When a Zn atom (bonded to 4 O; 3.88 Å from the defect) at interstitial H (charge +1; as a hydroxyl; nearest metals Ga at 2.2 Å, Zn at 2.3 Å, Zn at 2.4 Å, In at 3.1 Å and Ga at 3.1 Å) in a-InGaZnO4 (low density, 4.75 g/cc) is calculated with LAK on r²SCAN geometries (remark: such values missed their lab check; a learned potential made the glass; includes a lasting rearrangement of the glass), the ⁶⁷Zn quadrupole coupling constant (C_Q) is 28.2 MHz.